HSE06 on r2SCAN+rVV10 geometries gives a freestanding (001)-oriented monoclinic Hf₀.₅Zr₀.₅O₂ (P21/c) thin film with a thickness of 6 cation layers (interleaved Hf and Zr planes, each face modified by 1 replacement(s) of one O with 2 Cl per 27 Å² cell) (remark: not checked against measurements) a surface formation energy (mean of both faces, relative to the crystal and free HCl and H2O at 0 K) of 0.7 J/m², an E_form referenced to monoclinic P21/c bulk and free molecular HCl and H₂O at 0 K of 191.5 meV per cation, an E_rel of the parent crystal (reference: bulk monoclinic P21/c) of 0.1 meV per cation, an oxygen-to-chlorine substitution energy of the bare film per O replaced by 2 Cl (reactant HCl, byproduct H₂O, negative if favorable) of -1.410 eV, an absolute difference in E_vac between the top and bottom surfaces of 0.44 eV and a change in ionization potential relative to the bare film (from the bulk VBM, averaged over both surfaces) of 0.73 eV.
HSE06 on r2SCAN+rVV10 geometries predicts that a freestanding (001)-oriented monoclinic HfO₂ (P21/c) thin film with a thickness of 6 cation layers (clean surface, 1×2 supercell) (remark: not checked against measurements) has a surface formation energy (mean of both faces) of 1.5 J/m², an excess energy over the monoclinic bulk crystal (space group P21/c) of 411.9 meV per cation and an absolute difference in E_vac between the top and bottom surfaces of 0.00 eV.
r2SCAN on r2SCAN+rVV10 geometries gives a vacuum-separated ZrO₂ (110) slab containing 6 cation planes and constructed from the tetragonal structure (space group P42/nmc) ((a, b, c) = (3.6, 3.6, 5.2) Å for indexing, 2:1 F-for-O exchange on both faces, 1 O replaced per face per 26 Å² cell) (remark: not checked against measurements; it may have no barrier to the lower form; only metastable) a surface formation energy (mean of both faces, relative to the crystal and free HF and H2O at 0 K) of 0.3 J/m², an E_form referenced to monoclinic P21/c bulk and free molecular HF and H₂O at 0 K of 154.7 meV per cation, an oxygen-to-fluorine substitution energy of the bare film per O replaced by 2 F (reactant HF, byproduct H₂O, negative if favorable) of -2.645 eV and an absolute difference in E_vac between the top and bottom surfaces of 0.05 eV.